Computed values

PET-OMat-S (machine-learned potential) run on Ge7C [Pmm2, orthorhombic] finished: bulk modulus = 69 GPa
PET-OMat-S (machine-learned potential) run on ordered Al0.375In0.125Ga0.5P0.75Sb0.25 [Pm, monoclinic] finished: bulk modulus = 64 GPa
DFT-r2SCAN run on NaLiMnI2Br2 [C2] finished: bulk modulus = 9 GPa
PET-MAD-S 1.6+D3(BJ) (machine-learned potential) run on ordered Ba0.25Sr0.75S [P4/mmm, tetragonal] finished: bulk modulus = 52 GPa
DFT-PBEsol run on Mn2ZnAl [P4/mmm, tetragonal] finished: bulk modulus = 134 GPa
PET-OMat-S (machine-learned potential) run on KRb3CdP2 [R3m, rhombohedral] finished: bulk modulus = 14 GPa
PET-MAD-S 1.6 (machine-learned potential) run on BaSrSbCl [R3m, rhombohedral] finished: bulk modulus = 25 GPa
DFT-PBEsol run on CdZn4Se3Te2 [Imm2] finished: bulk modulus = 56 GPa